First-principles data

When an O atom (bonded to 2 In and 2 Zn at 1.97 to 2.25 Å) (the lower in coupling of 2 such) in amorphous In-Zn-O with In:Zn = 1:2 (quenched sample no. 4, free of defects) is calculated with HSE06 on r2SCAN geometries (remark: such values missed their lab check; a learned potential made the glass), the quadrupole coupling C_Q of ¹⁷O is -3.49 MHz.
We ran r2SCAN+rVV10 on a freestanding (111)-oriented HfO2 thin film 6 cation layers thick, cut from the ferroelectric orthorhombic Pca2_1 phase (polar axis c, with 1 × (OH⁻ added on the positive face and H⁺ added on the negative face), doped with 1 La for Hf and 1 interstitial H per 45 Å² cell, dopants in the middle layers) (remark: not checked against measurements; sensitive to the arrangement of H; the k-mesh can miss a band edge) and found that its ionisation energy (polarization's positive face) is 6.51 eV, its ionisation energy (polarization's negative face) is 6.16 eV, its electron affinity (polarization's positive face) is 2.06 eV, its electron affinity (polarization's negative face) is 1.71 eV and its calculated band gap (counting any surface states) is 4.45 eV.